r2SCAN+rVV10 predicts that niobium cluster (n = 6) on a bare alpha-phase Al2O3(0001) substrate (most stable isomer not lying flat on the surface) has a shortest intracluster Nb–Nb distance of 2.38 angstrom, a shortest adsorbate–O(surface) distance of 2.17 angstrom, a net spin magnetization of the cluster by Hirshfeld partitioning of 1.8 μB and an E_adh, frozen free-cluster reference (positive = bound) of 7.71 eV.
GGA-PBEsol predicts that a 4-atom niobium nucleus on clean θ-TaN(0001) (Ta-terminated) (most stable isomer not lying flat on the surface) has a shortest intracluster Nb–Nb distance of 2.37 angstrom, a shortest adsorbate–Ta(surface) distance of 2.76 angstrom, a Q_Bader of the cluster of 0.13 e, a net spin magnetization of the cluster by Hirshfeld partitioning of 0.0 μB and an E_adh, frozen free-cluster reference (positive = bound) of 14.29 eV.
r2SCAN+rVV10 predicts that Nb_2 on clean C54 TiSi2(001) (lowest-energy structure found, surface reactions included) (remark: may include a change of the surface itself; it reacts with the surface, and a lower structure may well be missing; the thin slab distorts; the surface is metastable, as it has a lower form) has a shortest intracluster Nb–Nb distance of 3.13 angstrom, a shortest adsorbate–Si(surface) distance of 2.41 angstrom, a Q_Bader of the cluster of 1.16 e, a net spin magnetization of the cluster by Hirshfeld partitioning of 0.0 μB and an E_adh, frozen free-cluster reference (positive = bound) of 12.26 eV.